formula  symmetry  case  method  remark  common logarithm of the equilibrium O-to-host atom ratio in solid solution at 100 °C  common logarithm of the equilibrium O-to-host atom ratio in solid solution at 400 °C  common logarithm of the equilibrium O-to-host atom ratio in solid solution at 800 °C
Ti2AlN  No. 194  O(i), p(H2O) = p(H2) = 1 bar, assuming no compound formation  PBEsol on rescaled r2SCAN geometries  not checked against measurements; beyond the dilute limit, so only a formal value  12.8  5.9  2.9